1. GaCr2TiN2 (space group P6_3/mmc): DFT (r2SCAN) formation energy -0.94 eV per atom
2. TlAgS2 (space group P2/c): DFT (r2SCAN) formation energy -0.17 eV per atom